DFT results

formula	case	functional	remark	heat of reaction at the DFT energy level (ΔE), to adsorbed products [eV]	reaction energy to the separated products [eV]	desorption energy of the gaseous by-product [eV]
amorphous HfO2 with 6.7 OH per nm²	reaction C6H6O3P* + H* → C6H6 + HO3P* at a full inhibitor layer of phenylphosphonic acid (bound by PhPO3H2 + OH* → PC6H5O3* + H* + H2O; 3.3 per nm²), 1.19 nm² cell	r2SCAN+rVV10	this method missed its lab check on layers' densities and losses; one patch of a glass that a learned potential made; other bonds change too	2.16	2.76	0.60